Calculated properties

the aqueous equilibrium [MoO2(O2)(OH)]⁻ + H2O2 ⇌ [MoO(O2)2(OH)]⁻ + H2O (ligand, in any protonation state: peroxide) was studied in DLPNO-CCSD(T)/CBS//B3LYP-D4 plus ωB97M-V/SMD solvation with no outer waters (remark: not checked against measurements, and ωB97M-V/SMD's mean absolute error on binding constants is 8.1 log units), where its log10 of the equilibrium constant at 25 °C equals 5.4.
Within ωB97M-V/SMD//B3LYP-D4 with 12 explicit outer waters, the ligand exchange [Hf(OH)4(H2O)2] + H2PO2⁻ + H⁺ → [Hf(H2PO2)(OH)3(H2O)2] + H2O in water (ligand, in any protonation state: hypophosphite) (remark: not checked against measurements, and ωB97M-V/SMD's mean absolute error on binding constants is 1.8 log units) is found to have a log10 of the equilibrium constant at 25 °C of 7.9 and a standard Gibbs energy of reaction at 25 °C of -45.3 kJ/mol.
Within ωB97M-V/SMD//B3LYP-D4 with 12 explicit outer waters plus a DLPNO-CCSD(T) correction found without them, ligand substitution in aqueous medium ([Sn(OH)4(H2O)2] + C6H6O2 ⇄ [Sn(C6H4O2)(OH)2(H2O)2] + 2 H2O) (ligand, in any protonation state: catecholate) (remark: not checked against measurements, and ωB97M-V/SMD's mean absolute error on binding constants is 1.8 log units) is found to have a log10 of the equilibrium constant at 25 °C of 6.8.
Within DLPNO-CCSD(T)/CBS//B3LYP-D4 plus ωB97M-V/SMD solvation with no outer waters and a literature proton hydration energy, the ligand exchange [Zr(OH)4(H2O)2] + H2PO2⁻ + H⁺ → [Zr(H2PO2)(OH)3(H2O)2] + H2O in water (ligand, in any protonation state: hypophosphite) (remark: not checked against measurements, and ωB97M-V/SMD's mean absolute error on binding constants is 8.1 log units) is found to have a log10 of the equilibrium constant at 25 °C of 14.2.
the aqueous equilibrium [TiO(H2O)5]²⁺ + NO3⁻ + H⁺ ⇌ [Ti(NO3)(OH)(H2O)4]²⁺ + H2O (ligand, in any protonation state: nitrate) was studied in ωB97M-V/SMD//B3LYP-D4 with no outer waters and a literature proton hydration energy (remark: not checked against measurements, and ωB97M-V/SMD's mean absolute error on binding constants is 8.1 log units), where its log10 of the equilibrium constant at 25 °C equals -8.9 and its standard Gibbs energy of reaction at 25 °C equals 50.6 kJ/mol.
the conversion of [MoO2(OH)2(H2O)] to [MoO2(C6H5O3)(OH)(H2O)] in water with uptake of C6H6O3 and release of H2O (ligand, in any protonation state: maltolate) was studied in ωB97M-V/SMD//B3LYP-D4 with 12 explicit outer waters plus a DLPNO-CCSD(T) correction found without them (remark: not checked against measurements, and ωB97M-V/SMD's mean absolute error on binding constants is 1.8 log units), where its log10 of the equilibrium constant at 25 °C equals 10.0.
the formation of [Si(C2O4)(OH)3]⁻ and H2O from [SiO(OH)3]⁻ and C2H2O4 in aqueous media (ligand, in any protonation state: oxalate) was studied in ωB97M-V/C-PCM//B3LYP-D4 with no outer waters (remark: not checked against measurements, and ωB97M-V/SMD's mean absolute error on binding constants is 8.1 log units), where its log10 of the equilibrium constant at 25 °C equals 15.6.
Within PBE0-D3(BJ)/SMD//B3LYP-D4 with 12 explicit outer waters, the aqueous equilibrium [Sb(OH)4]⁻ + C2H2O4 ⇌ [Sb(C2O4)(OH)2]⁻ + 2 H2O (ligand, in any protonation state: oxalate) (remark: not checked against measurements, and ωB97M-V/SMD's mean absolute error on binding constants is 1.8 log units) is found to have a log10 of the equilibrium constant at 25 °C of 15.6.
[TiCl(OH)3(H2O)2](aq) + H⁺(aq) + Cl⁻(aq) = [TiOCl2(H2O)3](aq) + H2O was studied in LC-ωPBE-D3(BJ)/SMD//B3LYP-D4 with no outer waters and a literature proton hydration energy (remark: not checked against measurements, and ωB97M-V/SMD's mean absolute error on binding constants is 8.1 log units; a structure keeps a stray imaginary mode), where its log10 of the equilibrium constant at 25 °C equals 8.8.
Within ωB97M-V/C-PCM//B3LYP-D4 with no outer waters, the reaction of [GeF(OH)5]²⁻ with HF in water to give [GeF2(OH)4]²⁻ and H2O (remark: not checked against measurements, and ωB97M-V/SMD's mean absolute error on binding constants is 8.1 log units) is found to have a log10 of the equilibrium constant at 25 °C of 12.0.
Within PBE0-D3(BJ)/SMD//B3LYP-D4 with 12 explicit outer waters, the reaction [Si(C2O4)(OH)4]²⁻ + C2H2O4 ⇌ [Si(C2O4)2(OH)2]²⁻ + 2 H2O in aqueous solution (ligand, in any protonation state: oxalate) (remark: not checked against measurements, and ωB97M-V/SMD's mean absolute error on binding constants is 1.8 log units) is found to have a log10 of the equilibrium constant at 25 °C of 13.1.
Within ωB97M-V/C-PCM//B3LYP-D4 with no outer waters and a literature proton hydration energy, the ligand exchange [Hf(OH)4(H2O)2] + H2NSO3⁻ + H⁺ → [Hf(H2NSO3)(OH)3(H2O)2] + H2O in water (ligand, in any protonation state: sulfamate) (remark: not checked against measurements, and ωB97M-V/SMD's mean absolute error on binding constants is 8.1 log units) is found to have a log10 of the equilibrium constant at 25 °C of 6.9.